Computed values

Calculations on NbSi2 in #180 (0.2 at.% excess Nb) with RPBE + transition-state theory with r²SCAN vibrations (remark: the same calculation in r2SCAN missed its lab check on diffusion in compounds; a lower path may exist) yield an Arrhenius activation energy of the basal-plane mass-transport diffusion coefficient of Si (not the tracer coefficient) at 300 °C of 1.67 eV, a common logarithm of the basal-plane net-transport diffusivity (not the tracer value) of silicon in cm²/s at 100 °C of -25.3, a common logarithm of the basal-plane net-transport diffusivity (not the tracer value) of silicon in cm²/s at 300 °C of -17.4 and a common logarithm of the basal-plane net-transport diffusivity (not the tracer value) of silicon in cm²/s at 400 °C of -15.3.

Calculations on the (010) 180° domain wall in orthorhombic Pca21 ZrO2 (with the tetragonal pattern kept and the polar layers shifted by half a cell, strained across the polar axis by 0% along a and -3% along b) with r²SCAN+rVV10 (remark: not checked against measurements) yield a calculated bandgap (of a single domain, on the supercell's k-mesh) of 4.34 eV, a calculated bandgap (with the walls, on the supercell's k-mesh) of 4.27 eV, a ΔE_v (relative to single domain) of 0.08 eV and a CBM shift with respect to the single domain of 0.02 eV.

Calculations on the N_O defect in InGaZnO4 in #10 (Ga and Zn ordered in rows, charge +1, spin 1, on the O site with 2 Ga and 2 Zn at a mean 1.99 Å, about Cs symmetry, nucleus: N with 1 Ga at 1.95 Å and 2 Zn at 2.04 to 2.05 Å, part of the defect and with the most spin) with HSE (remark: this charge is never the stable one) yield a principal component of A(¹⁴N) with the smallest absolute value of -19.3 MHz, a nitrogen-14 hyperfine interaction tensor eigenvalue with the middle absolute value of 29.2 MHz, a largest-magnitude principal value of the ¹⁴N hyperfine tensor of 43.4 MHz and a core contribution to A_iso(¹⁴N) of -37.7 MHz.

With DD-PBE0 on HSE06 geometries, we obtain for the B_Ge defect in alpha-quartz GeO2 in #152 (charge 0, spin 1/2, about C1 symmetry, nucleus: O with 2 Ge at 1.74 to 1.75 Å, 2.89 Å from the atom with the most spin) an a_iso(¹⁷O) of -5.67 MHz, a ¹⁷O dipolar hyperfine coupling T (A∥ = a_iso + 2T) of -1.81 MHz, a ¹⁷O quadrupole coupling constant of -7.61 MHz and a Voronoi atomic spin population ρ of 0.009 electrons.

With r²SCAN-D4//ωB97X-D3(BJ), we obtain for the gas-phase dissociative ionization e⁻ + TeMe2 → TeMe⁺ + CH3 + 2 e⁻ (remark: not checked against measurements) a thermochemical reaction threshold ΔE(0 K) of 10.33 eV.

With HSE, we obtain for the P_Ga defect in α-Ga2O3 in #167 (neutral) an isotropic on-site force constant of P of 26.7 eV/Å².

With B2GP-PLYP-D3(BJ)//ωB97X-D3(BJ), we obtain for the Si⁺ + NH3 + 2e⁻ product channel in the electron ionization of gas-phase Si(NH3) (remark: not checked against measurements) a thermochemical reaction threshold ΔE(0 K) of 8.91 eV.

With HSE06-D3(BJ)//r²SCAN+rVV10, we obtain for the reaction [C4H10O3Si]H* + Ru(EtCp)2 → [C4H10O3Si]Ru(EtCp)* + EtCpH (Ru(EtCp)2 = bis(ethylcyclopentadienyl)ruthenium) at a full inhibitor layer of butyltrihydroxysilane (bound by Si(nBu)(OH)3 + NH2* → SiC4H11O3* + NH3; 3.4 per nm²) on amorphous Si3N4 film surface with NH2 and NH site densities of 4.3 and 4.3 nm⁻², respectively (1.16 nm² cell) (remark: not checked against measurements; its edge-sharing tetrahedra may be unusually reactive; one patch of a glass that a learned potential made; the slab has a lower form) an energy of the transition state with respect to the separated reactants of 2.52 eV, an activation energy from the adsorbed state of 3.44 eV, a reaction energy with the products still adsorbed, referenced to the separated reactants of 1.88 eV and a ΔE, separated reactants → separated products of 2.39 eV.

With r²SCAN, we obtain for the S_O-V_O associate in ZnO (charge +2, atom: Zn with 2 O at 1.87 Å and 1 S at 2.21 Å, 2.2 Å from the defect) a Zn Bader charge q (ground state) of 1.11 e and a shift in the QTAIM atomic charge of Zn from its value in the defect-free crystal of -0.16 e.

Calculations on tetrakis(ethylmethylamido)hafnium adsorbed on a-SiO2 with a surface OH coverage of 4.1 per nm² (1.45 nm² cell, gas at 10 Pa) with transition-state theory on rev-vdW-DF2//r²SCAN+rVV10 (remark: not checked against measurements; one patch of a glass that a learned potential made; the slab has a lower form) yield a log10 of the equilibrium fractional coverage by the intact molecule at 250 °C, ignoring reactions of -6.0.

With r²SCAN+rVV10//rev-vdW-DF2, we obtain for adsorbed SiF on the Co/Si-terminated (100) surface of CoSi (1.17 nm² cell) (remark: not checked against measurements; the slab's lower magnetic state isn't used) an average formation energy ΔE_form per adsorbed species at 11.9 adsorbates/nm², with gaseous HF, SiH4 and H2 as references of -1.70 eV, an average formation energy ΔE_form per adsorbed species at 12.8 adsorbates/nm², with gaseous HF, SiH4 and H2 as references of -1.59 eV and an average formation energy ΔE_form per adsorbed species at 15.4 adsorbates/nm², with gaseous HF, SiH4 and H2 as references of -1.33 eV.

Calculations on Ir growth on Ir(111) by thermal ALD, half-cycle A: Ir(CH2CHCH2)3, half-cycle B: O3 (doses: 10 Pa for 2 s then 100 Pa for 10 s, with 5 s purges) with a mean-field microkinetic model on r²SCAN+rVV10//rev-vdW-DF2 (worse than guessing on published processes) (remark: this model missed its lab check; the precursor already loosens a ligand as it lands; the model has no sink for the precursor's carbon, so any that stays limits growth; saturation is unsure, as dense layers rebuild the surface; unlimited, CVD-like growth from an endless supply of gas, with solid C favoured) yield a net GPC (Ir, 400 °C) of 4.1 atoms/nm².